{"compound": "GeCl4 adsorbed on Ru(0001), with a quarter layer of O in hcp hollows (2×2)", "system": "coverage 0.99 per nm², intact", "method": "r²SCAN+rVV10", "remark": "at best metastable, as a reacted form is lower in r2SCAN+rVV10", "minimum Cl-Ru distance between adsorbate Cl and surface Ru [Å]": 2.52, "maximum adsorption-induced Ge–Cl bond length change [Å]": 0.085}
{"compound": "bare W(110)", "system": "tricarbonyl(trimethylenemethane)ruthenium adsorbed on a full inhibitor layer of ethanol (bound by EtOH → C2H5O* + ½ H2; 6.7 per nm²), 1.48 nm² cell, gas at 10 Pa", "method": "transition-state theory on rev-vdW-DF2//r²SCAN+rVV10", "remark": "not checked against measurements; with estimated vibrations", "log10 of the equilibrium fractional coverage by the intact molecule at 250 °C, ignoring reactions": -11.2}
{"compound": "P42/nmc-phase ZrO₂ whose cation sites are 6.25% Ba and whose O sites are 3.12% vacant, the vacancies compensating the dopant", "system": "epitaxial constraint: polar phase (111), biaxial strain +2%, orientation of lowest energy for this phase, 1 SQS, Zr₃₀Ba₂O₆₂", "method": "r2SCAN", "remark": "not checked against measurements; the tetragonal cell is distorted, and is tetragonal only on average", "pseudocubic lattice parameter, shortest axis [Å]": 5.175, "second-longest pseudocubic lattice parameter [Å]": 5.188, "maximum pseudocubic lattice parameter [Å]": 5.273}
{"compound": "ScPtGa", "space_group": "Pnma", "system": "r2SCAN structure, axes b < a < c", "method": "HSE06", "specific Sharvin conductance, (111) plane [×10¹⁵ S/m²]": 0.561}
{"compound": "rearranged bare β-Ga₂O₃(010) after 2-for-1 replacement of oxygen by chlorine (5.1 O replaced per nm²)", "system": "1.37 nm² surface cell", "method": "r²SCAN+rVV10", "remark": "a rebuilt layer, which a real surface needn't reach; from a provisional projection", "average Ga-O back-bond ICOHP before surface modification (bonds that stay intact, surface Ga that receives 1 added Cl) [eV]": -4.98, "ICOHP_avg,after of retained Ga–O back bonds for surface Ga coordinated by 1 added Cl [eV]": -5.33}
{"compound": "gas-phase dissociative ionization e⁻ + AlMePh → AlMe + Ph⁺ + 2 e⁻", "method": "CCSD(T)//ωB97X-D3(BJ)", "remark": "not checked against measurements", "minimum energy thermochemically required for the reaction at 0 K [eV]": 10.55}
{"compound": "wurtzite Al₀.₇₅Sc₀.₂₅N:O with 6.25% anion-site substitution and 2.08% of cation sites vacant for charge compensation", "system": "fully relaxed, single Al₃₅Sc₁₂N₄₅O₃ SQS, single domain", "method": "HSE06", "remark": "the same calculation in r2SCAN+rVV10 missed its lab check", "piezoelectric coefficient d33 [pm/V]": 12.7, "piezoelectric coefficient d31 [pm/V]": -4.7, "piezoelectric coefficient d15 [pm/V]": -2.5, "effective d33,f of a film clamped by its substrate, along c [pm/V]": 8.17}
{"compound": "zinc-blende SiGe", "space_group": "F4̄3m, #216", "system": "interstitial boron, ordered alloy, charge state +1, C_3v symmetry", "method": "r2SCAN", "remark": "the structure may be metastable in r2SCAN; further local modes may be missing", "B–Si bond length at the defect (64-site supercell, single k-point) [Å]": 2.008, "net μ_spin [Bohr magnetons]": 0}
{"compound": "non-crystalline SiBCN with 8 atom % H (represented by Si₂₈B₂₄N₅₄C₈H₁₀)", "system": "reaction Si-N + H2 → Si-H + H-N of one molecule with one Si-N bond, attack on Si bonded to 3 N and 1 C, at one 1.86 Å bond chosen for a low-energy TS, the leaving N linking 3 Si with angles of 107° and 119° to that bond", "method": "r²SCAN+rVV10", "remark": "this method missed its lab check on reaction energies; the glass is a bond-switching model; this glass's gap and easiest reactions may be those of defects", "reaction free energy (25 °C, 1 bar of each gas) [eV]": -0.12, "reaction free energy (400 °C, 1 bar of each gas) [eV]": 0.37, "reaction free energy (900 °C, 1 bar of each gas) [eV]": 1.04}
{"compound": "a-SiO₂ with an OH site density of 4.1 sites/nm²", "system": "full inhibitor layer of hexanethiol (bound by HexSH + OH* → C6H13S* + H2O), inhibitor coverage 3.4 nm⁻² (molecules), 1.45 nm² cell", "method": "r²SCAN+rVV10", "remark": "one patch of a glass that a learned potential made; the full layer is unfavourable at 200 °C and 100 Pa; the slab has a lower form; this layer may not form", "average S-Si bond length to the surface [Å]": 2.11, "mean Q_Bader of a molecule's largest adsorbed fragment [e]": -0.69, "change in the cell's dipole moment from the uninhibited surface (positive if its positive end points outward) [e Å]": 0.63}
{"compound": "hydroxylated α-Al₂O₃(0001) surface with 15.3 bridging OH groups per nm²", "system": "Hf atom (in Cl3Hf; bonded to 3 Cl, and to 3 O of the surface) of the adsorbed product of the step O-H* + HfCl4 → O-HfCl3* + HCl, θ = 0.73 nm⁻²", "method": "HSE06 ΔSCF on r²SCAN+rVV10 geometries", "remark": "not checked against measurements; the product may have lower forms; less sure for a transition metal in a compound", "Hf 4f7/2 binding energy shift relative to Hf bonded to 4 Cl in gas-phase HfCl₄ [eV]": -3.19}
{"compound": "the reaction cyclo[C(CH3)(SiI)CHCHCHCH]* → (MeCp)* + SiI* on Si-terminated PtSi(011) (axes b < a < c)", "method": "optB88-vdW//rev-vdW-DF2", "remark": "not checked against measurements", "reaction energy E_rxn, non-interacting separate adsorbates [eV]": -0.03}
{"compound": "gaseous Ir(CO)2", "system": "name: dicarbonyliridium", "method": "ωB97M-V//ωB97X-D3(BJ)", "remark": "not checked against measurements; a ground state's spin is unsure; the ion may have a lower form", "adiabatic ionisation potential (AIP) [eV]": 8.48}
{"compound": "(Al, Li) co-doped rutile TiO₂ (1 Ti-site Al and 1 interstitial Li in 16 f.u.)", "system": "lowest-energy ordering found, stress-free Cm structure, ideal rutile setting with a ≤ b, clamped single-domain response at 0 K", "method": "PBEsol", "remark": "the same calculation in r2SCAN+rVV10 missed its lab check; the rutile cell can't hold a distortion that may lower it; undoped rutile TiO2 comes out much too soft", "differential permittivity along c averaged over fields from −1 to +1 MV/cm": 168, "induced polarization along c at 1 MV/cm [μC cm⁻²]": 14.77, "dielectric energy density at an applied field of 1 MV/cm in the c direction [J/cm³]": 7.16}
{"compound": "O interstitial in amorphous In-Ga-Zn-O (In:Ga:Zn = 2:1:3)", "system": "Fermi energy at EC, chemical potential set by ½O₂", "method": "HSE06", "remark": "a learned potential made the glass; not checked against measurements, and a related check on crystals missed", "SD of E_form over sites (charge state 0) [eV]": 0.25, "SD of E_form over sites (charge state -2) [eV]": 0.44}
{"compound": "the gas-phase dissociative electron attachment e⁻ + WF4 → WF3⁻ + F", "method": "r²SCAN-D4//ωB97X-D3(BJ)", "remark": "not checked against measurements", "minimum energy thermochemically required for the reaction at 0 K [eV]": 4.45}